Computed values

rev-vdW-DF2 run on Cu3 Ni3 Pt2 (Fmmm) finished: electronic density of states near the Fermi level (within about 0.4 eV) = 1.375 states/eV per atom, spin polarization ratio near the Fermi energy = -16.03 %, largest local magnetic moment (spin contribution) = 0.359 Bohr magnetons
DFT (PBEsol) run on Hf1 S2 (Fd-3m) finished: νH = 0.222, polycrystalline longitudinal sound velocity = 3.804 km s⁻¹, vt (polycrystal) = 2.275 km s⁻¹, Debye temperature from elastic wave velocities = 267.2 K
PET-OMat-S (machine-learned potential) run on As5 Ga1 In6 N2 (R3m) finished: elastic stiffness c44 = 22.99 GPa, νH = 0.306, calculated Vickers hardness (empirical relation) = 3.868 GPa, polycrystalline longitudinal sound velocity = 4.048 km s⁻¹, vt (polycrystal) = 2.141 km s⁻¹, Debye temperature from elastic wave velocities = 244.8 K
DFT (PBEsol) run on Cs2TeCl2Br4 (I4/mmm) finished: me* = 0.45 m0